First-principles data

V_O near the nitrided SiO2/polar-face 4H-SiC interface, 5.6 Å into the amorphous SiO2 from interface 1, the Si face, (0001), of 4H-SiC against nitrided SiO2, total charge 0, reaction: Si-Si + HF → Si-F + H-Si by RPBE (remark: one path at one site in one model; may include a change elsewhere in the stack; not checked against measurements) -> reaction energy -2.20 eV